Calculated properties

According to bond-order (force field), ordered CdSe0.25Te0.75 (Pm) (-1.5% isotropic strain within the (001) plane) has a lowest optical phonon at the zone centre (negative if imaginary) of 48.11 cm⁻¹.

At the DFT (r2SCAN) level, Co2Sn3Pb (Fmm2) (under 8 GPa pressure) shows a volume of 18 Å³ per atom.

According to DFT (PBEsol), HfAu5 (P-62m) has a volume of 17 Å³ per atom.

According to DFT (r2SCAN), MgZnS2 (P3m1) (+1.2% biaxial strain in the (0001) plane) has a calculated smallest direct gap of 2.957 eV.

At the DFT (PBEsol) level, Zr2Ir (I4/mcm) (+4.5% shear strain between [100] and [001]) shows a lowest optical phonon at the zone centre (negative if imaginary) of 74.26 cm⁻¹.

At the hybrid DFT (HSE06) level, HgCd2S2Se (R3m) shows an energy of formation of -0.6 eV per atom.

According to DFT (r2SCAN), Ag2GaBS4 (I-4) has a mean electron mass of 0.22 electron masses.

At the r²SCAN+D3(BJ)-ATM level, Na4H2O2BrCl (Pm) (remark: doubtful: it includes the strain energy of another functional's geometry) shows an energy of formation of -1.7 eV per atom.

According to DFT (PBEsol), GeS2 (Ibam) has a density of 2.756 g/cm³, a mean distance to the nearest neighbour of 2.234 Å, a lattice constant c of 5.877 Å and a mean distance from the S site to its 3 nearest neighbours of 2.612 Å. In the lab, GeS2 (phase not stated) shows a density of 2.94 g/cm³ (287 K).

At the r²SCAN+rVV10 level, ordered HfSe1.75S0.25 (Cm) (remark: doubtful) shows a mean electron mass of 0.56 electron masses.

According to DFT-LDA, NbOIBr2 (C2) (remark: doubtful: it includes the strain energy of another functional's geometry) has an energy of formation of -1.7 eV per atom.

At the hybrid DFT (HSE06) level, Au2CaSiS4 (Pmn21) shows a calculated smallest direct gap of 3.075 eV.